DFT results

Compound	Space group	Functional	Remark	Result
Sr2SnS4(010) (Ama2) with a Sc2Te3(001) (Fddd) overlayer	-	r2SCAN+rVV10 with HSE06 band edges	-	valence band offset ΔEv (positive if lower in Sr2SnS4) 1.63 eV; conduction band offset ΔEc (positive if lower in Sr2SnS4) -1.63 eV
GaN/AlxGa1−xN (x = 0.3125) heterojunction (substrate: AlN(0001))	-	HSE06+SOC	-	conduction band offset ΔEc (positive if lower in GaN) 0.368 eV; calculated Eg(GaN) 3.32 eV; calculated Eg(Al0.3125Ga0.6875N) 3.97 eV
Pt2Si(100) (I4/mmm)/AlNbO4(001) (C2/m) interface	-	r2SCAN+rVV10 with HSE06 band edges	this method failed a lab check: a barrier's change between two metals on one substrate	n-type barrier height 0.924 eV; p-type barrier height 4.19 eV
Fm-3m YN(100) on I-42d AgInS2(110)	-	r2SCAN+rVV10	-	work of separation 0.829 J m⁻²; smallest cross-interface atomic separation 2.23 Å; interface dipole barrier -2.23 eV
NiAl(111) (Pm-3m) on a SrGa2Te4(010) (Cccm) substrate	-	r2SCAN+rVV10	this method failed a lab check: work of separation	work of separation 0.846 J m⁻²
monolayer GaSe/CuZn(110)	-	r2SCAN+rVV10	-	unrelaxed separation energy per unit area 0.339 J m⁻²; sheet-to-surface distance 3.17 Å; contact work function 4.83 eV; sheet-induced vacuum level shift -0.533 eV
monolayer phosphorene/W(110)	-	r2SCAN+rVV10 with HSE06 band edges	the sheet didn't stay whole; this method failed a lab check: a barrier's change between two contacts, against spectra	n-type barrier height 0.573 eV; p-type barrier height 0.944 eV
Rh2Ir3	I4/mmm	r²SCAN	-	volume 14.0 Å³ per atom